DFT results

rev-vdW-DF2//r²SCAN+rVV10 gives the etch step *TiF + HF(g) → *TiF-F + H (on 1 O) (HF splitting its H-F bond) on fluorinated rutile TiO₂(110) surface with 5.2 terminal and 5.2 bridging F atoms per nm² (periodic surface cell, 1.15 nm² in area) (remark: not checked against measurements; sensitive to the slab's thickness; the surface is metastable, as it has a lower form) an energy barrier from the adsorbed state of 1.13 eV, a transition-state energy relative to the separated reactants of 0.93 eV, a reverse barrier of 0.20 eV and an overall activation energy, taken as the largest climb from any state to a later one of 1.13 eV.

rev-vdW-DF2//r²SCAN+rVV10 gives the etch step *Zr + *OH + HF(g) + H2O(g) → *Zr-F + H2O(g) + H2O(g) (HF turning OH into H2O, with H2O as the proton's relay) on hydroxylated monoclinic ZrO2(001), with 7.5 bridging OH per nm² (1.07 nm² cell) (remark: not checked against measurements; the barrier may be largely the molecule's release from another site) an activation energy Ea with respect to the adsorbed reactant state of 0.46 eV, a transition-state energy relative to the separated reactants of -1.03 eV and a reverse activation barrier with respect to the adsorbed final state of 0.18 eV.

rev-vdW-DF2//r²SCAN+rVV10 gives the etch step (*Si)GeH2(OH) + HF(g) + H2O(g) → *SiH + GeH2F(OH)(g) + H2O(g) (HF breaking the last Ge-Si back bond, with H2O as the proton's relay) on H/Si(111) at a coverage of one H on every top-layer Si atom (simulation box with 1.15 nm² in-plane area) (remark: r2SCAN+rVV10 missed its lab check on barriers; a higher saddle may lie on the way; a lower path may exist; the reference surface relaxed to a lower form; the saddle covers only part of the step) an activation energy Ea with respect to the adsorbed reactant state of 1.83 eV, a transition-state energy relative to the separated reactants of 0.89 eV and a reverse activation barrier with respect to the adsorbed final state of 1.54 eV.

r²SCAN+rVV10 predicts that the reaction O-ZnCl* + Sb(SiMe3)3 → O-Zn(Sb(SiMe3)2)* + SiMe3Cl (ligand swap with a co-reactant; following O-H* + ZnCl2 → O-ZnCl* + HCl; the grafted Zn is bonded to one O and one OH of the surface) on α-cristobalite SiO₂(101) with single silanols (one OH per surface Si) at 4.9 per nm² (slab model with a 1.63 nm² lateral cell) (remark: not checked against measurements; a lower path may exist) has an energy barrier measured from the adsorbed state of 1.47 eV, a transition-state energy relative to the separated reactants of -0.06 eV and an Eb,rev referenced to the adsorbed products of 1.13 eV.

RPBE//r²SCAN+rVV10 gives the etch step *Al + *OH + HF(g) + HF(g) → *Al-F + HF(g) + H2O(g) (HF turning OH into H2O, with a second HF as the proton's relay) on hydroxylated α-Al₂O₃(11̄02) with 4.1 μ1-OH and 4.1 μ-OH per nm² (simulation box with 1.22 nm² in-plane area) (remark: not checked against measurements; a higher saddle may lie on the way; a lower path may exist; the saddle covers only a later part of the step) an activation energy Ea referenced to the path's starting point of 0.48 eV, a transition-state energy relative to the separated reactants of -1.18 eV and an overall reaction barrier, taken as the greatest climb from any state to a later one on the energy profile including desorption of 1.46 eV.

PBE0-D3(BJ) on r²SCAN+rVV10 geometries gives the reaction Sn-O + NH3 → Sn-NH2 + H-O of one molecule with one Sn-O bond in ZnSnO₃ (amorphous) (for cleavage of one typical Sn–O bond of length 2.06 Å, Sn center bound to 6 O, departing O bound to 2 Zn and 2 Sn, angles at O of 91°, 98° and 104° to the bond) (remark: barely checked against measurements; a learned potential made the glass; other bonds change too; probably about 0.2 eV too low, to judge by coupled cluster on molecules; the search is unsure in glasses with a metal; includes the molecule's move from another atom, where it may react more easily; the attacked bond doesn't fully break) a barrier height from the molecule's lowest-energy configuration adjacent to the bond of 0.76 eV.

HSE06-D3(BJ)//r²SCAN+rVV10 with a ωB97M-V cluster correction predicts that the reaction PCl3(g) → PCl2* + Cl* (dissociative adsorption) at two bonded surface atoms (bare Ge and bare Ge) on H-terminated Ge(110) except at the reaction site (slab model with a 1.36 nm² lateral cell) (remark: r2SCAN+rVV10 missed its lab check on barriers; a lower path may exist) has an energy barrier measured from the adsorbed state of 0.64 eV, a transition-state energy relative to the separated reactants of 0.05 eV, a reverse barrier of 2.48 eV and an overall reaction barrier, maximum energy rise from any state to a subsequent state of 0.64 eV.

rev-vdW-DF2//r²SCAN+rVV10 gives the etch step (*N)2(*NH)SiF + HF(g) → (*N)2SiF2···*NH2 (HF adding across the Si-N back bond (to *NH)) on a-Si₃N₄ (4.3 F nm⁻², 4.3 NH nm⁻²) (Si with F at 1.59 Å and N at 1.69, 1.80 and 1.84 Å in the initial state, 1.16 nm² per cell) (remark: r2SCAN+rVV10 missed its lab check on barriers; its edge-sharing tetrahedra may be unusually reactive; one patch of a glass that a learned potential made; one site of one small amorphous model; the surface is metastable, as it has a lower form) an activation energy Ea with respect to the adsorbed reactant state of 1.66 eV and a transition-state energy relative to the separated reactants of 1.19 eV.